| Compound | Symmetry | Case | Functional | Result |
|---|---|---|---|---|
| Ag2In2MgSr | #164 | - | HISS | density of states within about 0.2 eV of the Fermi energy 0.356 states/eV per atom |
| CaNPt | #131 | +4.5% biaxial (110) strain at constant perpendicular cell length | mTASK | density of states within about 0.2 eV of the Fermi energy 0.277 states/eV per atom |
| Br5ClRb2Ru | #107 | - | vdW-DF2 | density of states within about 0.2 eV of the Fermi energy 0.667 states/eV per atom; near-EF spin polarization -99.87 %; maximum atom-resolved spin moment 1.398 Bohr magnetons |
| CoPtW | #44 | +2% strain along the [010] axis, no transverse cell relaxation | LDA | density of states within about 0.2 eV of the Fermi energy 0.806 states/eV per atom; mean Fermi speed 3.970 10⁵ m/s; elastic strain energy 6.971 meV/atom; stress along the uniaxial loading direction (positive for tension) 8.421 GPa |
| In2Rh3Ti | #123 | - | HSE06 | density of states within about 0.2 eV of the Fermi energy 0.300 states/eV per atom |
| LaIrZn | P-6m2 | - | HSEsol | density of states within about 0.2 eV of the Fermi energy 0.385 states/eV per atom; mean Fermi speed 5.069 10⁵ m/s; elastic stiffness c11 138.4 GPa; elastic stiffness c12 156.2 GPa; elastic stiffness c13 67.55 GPa; elastic stiffness c33 115.3 GPa |
| hcp Cd | - | - | HSE06 | density of states within about 0.2 eV of the Fermi energy 0.189 states/eV per atom; mean Fermi speed 16.18 10⁵ m/s |
| Co4Nb3Zn | #166 | at the lattice parameters of Cr3Co4Zn | HSE06 | density of states within about 0.2 eV of the Fermi energy 0.702 states/eV per atom |
| Sc2Te | #139 | +1.5% equibiaxial strain in (001) | r2SCAN+SOC | density of states within about 0.2 eV of the Fermi energy 0.971 states/eV per atom; elastic strain energy 3.911 meV/atom; average in-plane normal stress (+ tensile, − compressive) 1.835 GPa |
| PdTiZn2 | #59 | - | PBEsol | density of states within about 0.2 eV of the Fermi energy 0.494 states/eV per atom; GH 55.34 GPa; isotropic Young's modulus in the Voigt–Reuss–Hill (VRH) scheme 146.8 GPa; Poisson's ratio νH in the Hill approximation 0.326; longitudinal wave velocity of the polycrystalline aggregate 5.073 km s⁻¹; aggregate shear-wave velocity VS 2.575 km s⁻¹ |
| AuCuGaMg | #216 | - | PBEsol | density of states within about 0.2 eV of the Fermi energy 0.224 states/eV per atom; mean Fermi speed 12.41 10⁵ m/s; GH 16.22 GPa; isotropic Young's modulus in the Voigt–Reuss–Hill (VRH) scheme 46.29 GPa; elastic stiffness c11 107.8 GPa; elastic stiffness c12 104.6 GPa |
| AlGaPt2Zr2 | #187 | - | LDA | density of states within about 0.2 eV of the Fermi energy 0.599 states/eV per atom |
| In2Ni | #123 | - | r2SCAN+rVV10 | density of states within about 0.2 eV of the Fermi energy 0.480 states/eV per atom; mean Fermi speed 7.618 10⁵ m/s |
| S4ScZn3 | #65 | - | rev-vdW-DF2 | density of states within about 0.2 eV of the Fermi energy 0.364 states/eV per atom |
| SbAuNiSn | P3m1 | - | SCAN | density of states within about 0.2 eV of the Fermi energy 0.394 states/eV per atom; mean Fermi speed 7.607 10⁵ m/s |
| IrPtRhTi | #47 | +3% strain along the [100] axis, no transverse cell relaxation | WC+SOC | density of states within about 0.2 eV of the Fermi energy 0.582 states/eV per atom; mean Fermi speed 4.576 10⁵ m/s |
| Nb3Rh2Ti | #99 | at the lattice parameters of Hf3TiRh2 | LDA | density of states within about 0.2 eV of the Fermi energy 1.252 states/eV per atom |
| Si5C3 | R3m | +2% uniaxial strain along [0001] | LDA | density of states within about 0.2 eV of the Fermi energy 0.177 states/eV per atom |
| Al2IrPt2 | #164 | at a pressure of 5 GPa | vdW-DF-cx | density of states within about 0.2 eV of the Fermi energy 0.240 states/eV per atom |
| Mn2CoGa | F-43m | +3.6% biaxial strain in the (001) plane | r²SCAN | density of states within about 0.2 eV of the Fermi energy 0.315 states/eV per atom; mean Fermi speed 5.357 10⁵ m/s; near-EF spin polarization 38.25 %; maximum atom-resolved spin moment 3.677 Bohr magnetons; elastic strain energy 8.810 meV/atom; average in-plane normal stress (+ tensile, − compressive) 3.358 GPa |
| Cu2Sc3Zn | #123 | - | AM05 | density of states within about 0.2 eV of the Fermi energy 0.776 states/eV per atom |
| LaZnGa | P4/nmm | - | HSE06 | density of states within about 0.2 eV of the Fermi energy 0.584 states/eV per atom; GH 34.97 GPa; isotropic Young's modulus in the Voigt–Reuss–Hill (VRH) scheme 85.33 GPa; elastic stiffness c11 103.3 GPa; elastic stiffness c12 19.73 GPa; elastic stiffness c13 31.40 GPa |
| AuMoZr2 | #123 | [100]–[001] shear strain: +1.5% | r²SCAN | density of states within about 0.2 eV of the Fermi energy 0.742 states/eV per atom; mean Fermi speed 4.094 10⁵ m/s; elastic strain energy 0.308 meV/atom; σ_shear 0.399 GPa |
| LaMg3 | P63/mmc | - | HSE06 | density of states within about 0.2 eV of the Fermi energy 0.756 states/eV per atom |